First-principles data

PBEsol gives MgPd5Zn2 intermetallic [No. 139] (remark: without LO-TO splitting) a highest phonon wavenumber at q = 0 (without LO–TO splitting) of 267 1/cm. PET-MAD-S 1.6 (machine-learned potential) gives YZn2Ge2 (yttrium zinc germanide) [No. 63] (remark: without LO-TO splitting) a highest phonon wavenumber at q = 0 (without LO–TO splitting) of 216 1/cm. MACE-MPA-0 (machine-learned potential) predicts that Ti2PtNiAl2 [P-6m2] (remark: without LO-TO splitting) has a highest phonon wavenumber at q = 0 (without LO–TO splitting) of 346 1/cm. PBEsol predicts that Co6Ni3Cu intermetallic [No. 38] (remark: without LO-TO splitting) has a highest phonon wavenumber at q = 0 (without LO–TO splitting) of 304 1/cm. PBEsol predicts that Ba2YS3 (barium yttrium sulfide) [No. 164] (remark: without LO-TO splitting) has a highest phonon wavenumber at q = 0 (without LO–TO splitting) of 254 1/cm. EAM (force field) predicts that Ta4WMo5 intermetallic [No. 123] (remark: without LO-TO splitting) has a highest phonon wavenumber at q = 0 (without LO–TO splitting) of 228 1/cm. LDA predicts that SrCF [C2/m] (remark: without LO-TO splitting) has a highest phonon wavenumber at q = 0 (without LO–TO splitting) of 1887 1/cm. PBEsol predicts that CdHg2ZnS4 (cadmium mercury zinc sulfide) [No. 156] (remark: without LO-TO splitting) has a highest phonon wavenumber at q = 0 (without LO–TO splitting) of 317 1/cm. PBEsol gives Ta3MnRu2 intermetallic [No. 123] (remark: without LO-TO splitting) a highest phonon wavenumber at q = 0 (without LO–TO splitting) of 257 1/cm. PBEsol predicts that Ti3AsSe3 [No. 176] (remark: without LO-TO splitting) has a highest phonon wavenumber at q = 0 (without LO–TO splitting) of 324 1/cm. MACE-MPA-0 (machine-learned potential) gives Ti4Ir2Co intermetallic [No. 166] (remark: without LO-TO splitting) a highest phonon wavenumber at q = 0 (without LO–TO splitting) of 253 1/cm. PBEsol predicts that FeCo5Al6 [Cmmm] (remark: without LO-TO splitting) has a highest phonon wavenumber at q = 0 (without LO–TO splitting) of 426 1/cm. rVV10 predicts that Ag2CdP2S6 [No. 15] (remark: without LO-TO splitting) has a highest phonon wavenumber at q = 0 (without LO–TO splitting) of 512 1/cm. PBEsol gives SrIrNiSb2 (strontium iridium nickel antimonide) [No. 129] (remark: without LO-TO splitting) a highest phonon wavenumber at q = 0 (without LO–TO splitting) of 218 1/cm. PBEsol gives HfTi3Bi2P2 (hafnium titanium bismuth phosphide) [No. 156] (remark: without LO-TO splitting) a highest phonon wavenumber at q = 0 (without LO–TO splitting) of 413 1/cm. r2SCAN gives Ru7Co intermetallic [No. 187] (remark: without LO-TO splitting) a highest phonon wavenumber at q = 0 (without LO–TO splitting) of 267 1/cm. EAM (force field) gives Au3Ag3Al2 intermetallic [No. 189] (remark: without LO-TO splitting) a highest phonon wavenumber at q = 0 (without LO–TO splitting) of 251 1/cm. PBEsol gives NiAuSn4 [P4/mmm] (remark: without LO-TO splitting) a highest phonon wavenumber at q = 0 (without LO–TO splitting) of 160 1/cm. PET-MAD-S 1.6 (machine-learned potential) gives CdHg2SeTe2 [No. 36] (remark: without LO-TO splitting) a highest phonon wavenumber at q = 0 (without LO–TO splitting) of 175 1/cm. PBEsol gives PdNi2InSb (palladium nickel indium antimonide) [No. 156] (remark: without LO-TO splitting) a highest phonon wavenumber at q = 0 (without LO–TO splitting) of 275 1/cm. PBEsol predicts that Y2LuScO6 (yttrium lutetium scandium oxide) [No. 187] (remark: without LO-TO splitting) has a highest phonon wavenumber at q = 0 (without LO–TO splitting) of 648 1/cm. rVV10 gives InSb3S2Te4 [P1] (remark: without LO-TO splitting) a highest phonon wavenumber at q = 0 (without LO–TO splitting) of 233 1/cm. PET-OMat-S (machine-learned potential) predicts that HfTa4Ir5 intermetallic [No. 123] (remark: without LO-TO splitting) has a highest phonon wavenumber at q = 0 (without LO–TO splitting) of 169 1/cm. PBEsol gives CaRh2GaGe (calcium rhodium gallium germanide) [No. 107] (remark: without LO-TO splitting) a highest phonon wavenumber at q = 0 (without LO–TO splitting) of 272 1/cm.